First-principles data

free-standing (001) slab of monoclinic (P21/c) HfO$_{2}$ with 6 cation layers, biaxially strained by -3%, no adsorbates
functional: r2SCAN+rVV10
remark: not checked against measurements
in-plane stress along the cell's 4.93 Å edge (of the equally strained bulk crystal, positive if tensile): -14.52 GPa
in-plane stress perpendicular to the cell's 4.93 Å edge (of the equally strained bulk crystal, positive if tensile): -13.69 GPa
in-plane shear stress magnitude along the cell's 4.93 Å edge (of the equally strained bulk crystal): 0.00 GPa
surface stress along the cell's 4.93 Å edge (positive if tensile): 4.24 N/m
surface stress perpendicular to the cell's 4.93 Å edge (positive if tensile): 6.20 N/m
magnitude of the shear surface stress along the cell's 4.93 Å edge: 5.49 N/m